First-principles data

Within r2SCAN, ZrCoGe (space group Pnma) is found to have an enthalpy of formation of -0.69 eV per atom.
Within r2SCAN, Ta4Mo3Ir (space group Pmmm) is found to have an enthalpy of formation of -0.36 eV per atom.
Bi3In3Se8 (space group R-3m) was studied in r2SCAN+rVV10, where its enthalpy of formation equals -0.46 eV per atom.
Within r2SCAN, Mg4GaAl3Cr4S16 (space group P2/m) is found to have an enthalpy of formation of -1.27 eV per atom.